First-principles data

VN in P-6m2, In migration by the vacancy mechanism, starting from In on N's site and a vacancy of N, whose lowest pair has In moved to V's site by r²SCAN (remark: a structure wasn't relaxed in its final electronic state) -> Q_Bader(In), lowest-energy state 0.61 e, In magnetic moment in the lowest-energy configuration 0.01 μ_B, relaxation volume Ω_rel of the lowest-energy state 17.5 Å³, nearest indium-nitrogen separation in the lowest-energy state 2.25 Å, nearest indium-vanadium separation in the lowest-energy state 2.58 Å
In0.5Ga0.5As(110) (clean surface), surface In atom (bonded to 3 As, and to Cl of the adsorbate; 0.5 Å below the adsorbate-free surface's top heavy atom) beside intact adsorbed MoO2Cl2, adsorbed at an areal density of 0.69/nm² by r²SCAN on r²SCAN+rVV10 geometries (remark: the alloy is an ordered stand-in) -> atoms-in-molecules (AIM) charge on In in the ground state 0.83 e, atoms-in-molecules (AIM) charge on In with the core vacancy present and its charge counted 0.93 e
WC in P-6m2, diffusion of interstitial indium by r²SCAN -> Q_Bader(In), lowest-energy state 0.10 e, In magnetic moment in the lowest-energy configuration 0 μ_B, relaxation volume Ω_rel of the lowest-energy state 22.0 Å³, nearest indium-carbon separation in the lowest-energy state 2.07 Å, nearest indium-tungsten separation in the lowest-energy state 2.34 Å
ZrC in Fm-3m, indium diffusion by exchange with a vacancy, on the C sublattice, in a pair with one C vacancy by r²SCAN -> Bader atomic charge of indium in the transition-state configuration -0.38 e, magnetic moment of In at the transition state 0 μ_B, defect relaxation volume in the saddle-point configuration 27.3 Å³, shortest In–C separation in the transition-state geometry 2.20 Å, shortest In–Zr separation in the transition-state geometry 2.62 Å